- O interstitial in low-density amorphous InGaZnO4 (5.24 g/cm³), at a site where it rests at charge 0 as a peroxide ion, with O bonded to Ga at 1.93 Å, Zn at 2.25 Å, In at 2.48 Å, and O bonded to Zn at 2.11 Å, In at 2.15 Å, Zn at 2.38 Å: HSE06 (relaxed in HSE06) (remark: a learned potential made the glass; not checked against measurements, and a related check on crystals missed; one site in one model; includes a lasting rearrangement of the glass; a lower form of another sort isn't counted) E_CBM - E(2-/-) 1.71 eV, E(2-/-) - E_VBM 1.02 eV
- interstitial H in amorphous Sn-Zn oxide (Sn:Zn = 1:2), 154-atom sample no. 4: HISS (remark: a learned potential made the glass; not checked against measurements) Ec − E(+1/-1) between the ground-state sites of the two charge states (q = -1: hydride only) -0.54 eV, EC − ε(+1/-1) with each charge state at its lowest-energy site -0.26 eV